First-principles data

DFT (PBE) predicts that hexagonal NiPdSi (P-62m) ((11-20) in-plane biaxial strain of +2%, no out-of-plane cell relaxation) has a mean density of states in a window of roughly ±0.2 eV centred on EF of 0.263 states/eV per atom, a strain energy Es of 12.11 meV atom⁻¹ and a mean biaxial stress (tension positive) of 7.239 GPa. revPBE predicts that hexagonal PtScMgSi (P63mc) (-4.5% strain along the [1-100] axis, no transverse cell relaxation) has a mean density of states in a window of roughly ±0.2 eV centred on EF of 0.417 states/eV per atom.